compound & symmetry & case & theory & result \\
\hline
cubic TiMnRuAl & F$\bar{4}$3m, No. 216 & - & DFT-HSE06 & total magnetic moment per atom 0.95 μB per atom \\
Ga8PAs7 & R3 & Ge substituting for Ga (site 2 of 4), 1 in 16 & DFT-r2SCAN & maximum spin magnetic moment on a single atom 0.099 Bohr magnetons \\